DFT results

| Compound | Space group | System | Theory | Remark | r_min(Cd–N), charge state q = +3 [Å] | Cd dopant offset from the lattice site at q = +3 [Å] | r_min(Cd–N), charge state q = +2 [Å] | Cd dopant offset from the lattice site at q = +2 [Å] | r_min(Cd–N), charge state q = -1 [Å] | Cd dopant offset from the lattice site at q = -1 [Å] |
|---|---|---|---|---|---|---|---|---|---|---|
| Al7BN8 | Cm | cadmium at the aluminum position, atomically ordered alloy, substitution at the 4b Wyckoff site, 4 neighbouring N atoms, average site–N distance 1.90 Å | DD-RSH-CAM | this charge state isn't settled | 2.03 | 0.35 | 2.05 | 0.39 | 2.13 | 0.06 |